DFT results

HCO(ads) on PhEt/Ru(10$\bar{1}$5) (PhEt coverage 1.8 nm⁻²), 1.69 nm² cell, PhEt: ethylbenzene by optB88-vdW//rev-vdW-DF2 (remark: the same calculation in rev-vdW-DF2 missed its lab check on clean surfaces) -> formation energy w.r.t. CH$_4$(g) + H$_2$O(g) + H$_2$(g) 0.76 eV